## amorphous SiO2 with 4.1 OH per nm², reaction O-[C10H23Si]* + HfCp(NMe2)3 → O-Hf(C5H5)(NMe2)2* + [C10H23Si]NMe2 (HfCp(NMe2)3 = (cyclopentadienyl)tris(dimethylamido)hafnium) at a full inhibitor layer of (dimethylamino)dimethyl(octyl)silane (bound by SiMe2(nOct)(NMe2) + H* → SiC10H23* + C2H7N; 2.8 per nm²), less one molecule per cell,, 1.45 nm² cell, gas at 10 Pa
transition-state theory on HSE06-D3(BJ)//r2SCAN+rVV10 results
remark: not checked against measurements; one patch of a glass that a learned potential made; the reference layer relaxed to a lower form; the slab has a lower form; with estimated vibrations
log10 k_fwd (k_fwd in s⁻¹, adsorbed reactant) at 250 °C: -20.2

## monoclinic HfO₂(1̄11) hydroxylated to 2.3 OH/nm² at terminal sites and 2.3 OH/nm² at bridging sites, reaction O-[C3H9Si]* + MoCl5 → O-MoCl4* + [C3H9Si]Cl at a full inhibitor layer of (dimethylamino)trimethylsilane (bound by SiMe3(NMe2) + H* → SiC3H9* + C2H7N; 3.1 per nm²), less one molecule per cell,, lateral cell area 1.31 nm², under 10 Pa of gas
transition-state theory on rev-vdW-DF2//r2SCAN+rVV10 results
remark: not checked against measurements; other bonds change too; the reference layer relaxed to a lower form; with estimated vibrations
log10 k_fwd (k_fwd in s⁻¹, adsorbed reactant) at 400 °C: 7.3

## (2×2)-O/Ru(0001) with 1/4 ML of O at hcp sites, reaction Ru(EtCp)2 → C14H17Ru* + H* (by C-H scission, with the H going to the surface's O; Ru(EtCp)2 = bis(ethylcyclopentadienyl)ruthenium) at a full inhibitor layer of aniline (bound by aniline → C6H6N* + ½ H2; 4.0 per nm²), lateral cell area 1.76 nm², under 10 Pa of gas
transition-state theory on rev-vdW-DF2//r2SCAN+rVV10 results
remark: not checked against measurements; the inhibitors move aside, over an unknown barrier; with estimated vibrations
log10 k_fwd (k_fwd in s⁻¹, adsorbed reactant) at 250 °C: -9.3

## clean Cu(111) surface, reaction Ru(PhEt)(Et-chd) → Ru(PhEt)* + Et-chd* (Ru(PhEt)(Et-chd) = (1-ethyl-1,4-cyclohexadiene)(ethylbenzene)ruthenium) at a full inhibitor layer of pyridine (bound by pyridine → C5H4N* + ½ H2; 4.7 per nm²), less one molecule per cell,, lateral cell area 1.48 nm², under 10 Pa of gas
transition-state theory on rev-vdW-DF2//r2SCAN+rVV10 results
remark: not checked against measurements; a higher saddle may lie on the way; a spectator ligand has slipped on or left its metal; from a constrained structure, not a true saddle; the inhibitors move aside, over an unknown barrier; with estimated vibrations
log10 k_fwd (k_fwd in s⁻¹, adsorbed reactant) at 250 °C: -18.0

## clean W(110) surface, reaction [C4H9S]* + MoO2Cl2 → Cl* + [C4H9S]MoO2Cl at a full inhibitor layer of butanethiol (bound by BuSH → C4H9S* + ½ H2; 6.1 per nm²), less one molecule per cell,, lateral cell area 1.48 nm², under 10 Pa of gas
transition-state theory on rev-vdW-DF2//r2SCAN+rVV10 results
remark: not checked against measurements; from a constrained structure, not a true saddle; the adsorbed precursor is ionized, so this holds only at about one per cell; the reference layer relaxed to a lower form; the top may be a constrained point on the way into the layer; with estimated vibrations
log10 k_fwd (k_fwd in s⁻¹, adsorbed reactant) at 400 °C: 6.5